Simulation summary

## GeSe in the amorphous state, reaction Ge-Ge + NH3 → Ge-NH2 + H-Ge of one molecule with one Ge-Ge bond, at one 2.5 Å bond picked for a low transition state and for a low product, with the attacked Ge bonded to 3 Se and 1 Ge, and the leaving Ge to 4 Ge at angles of 82°, 107° and 112° to the bond, in the product
r2SCAN+rVV10 results
remark: a learned potential made the glass
distance of the leaving Ge from the Ge under attack: 3.70 angstrom
d(Ge–N) between the attacked atom and the N from the molecule: 1.82 angstrom
distance between the attacking molecule's nitrogen and the transferring hydrogen: 4.38 angstrom
internuclear distance r from the migrating H to the leaving-group Ge: 1.56 angstrom